Computed values

According to r²SCAN+rVV10, a gain peak (mostly the O-H stretch of weakly hydrogen-bonded OH bonded to Si; the higher in wavenumber of 2 such) in the infrared difference spectrum (after less before, reacting groups only, field normal to the surface, 20 cm-1 line width) of the step O-H* + MoCl5 → O-MoCl4* + HCl on alpha-cristobalite SiO2 (101) surface carrying 4.9 × 10¹⁴ single silanols/cm² (1.6 nm² cell) (remark: not checked against measurements; the product may have lower forms) has an IR intensity gain per cell, expressed as a single line of equal peak height of 5.3 km/mol.
At the r²SCAN+rVV10 level, a gain peak (mostly the antisymmetric C-H stretch of CH3 bonded to N; the lower in wavenumber of 2 such) in the infrared difference spectrum (after less before, reacting groups only, field normal to the surface, 20 cm-1 line width) of the step Ti(NMe2)4 → Ti(NMe2)3* + NMe2* on O/Ru(0001) at θ = 1/4 ML, hcp hollow sites, (2×2) (1.0 nm² cell) (remark: not checked against measurements; the product may have lower forms) shows an IR intensity gain per cell, expressed as a single line of equal peak height of 5.8 km/mol.
According to r²SCAN+rVV10, a gain peak (mostly the As-H stretch of AsH2 bonded to Ge) in the infrared difference spectrum (after less before, reacting groups only, field normal to the surface, 20 cm-1 line width) of the step AsH3(g) → AsH2* + H* (at the two atoms of one dimer (bare Ge and bare Ge)) on clean Si(001)-2×1, with its top two layers of Ge (2.4 nm² cell) (remark: not checked against measurements; the product may have lower forms) has an IR intensity gain per cell, expressed as a single line of equal peak height of 3.7 km/mol.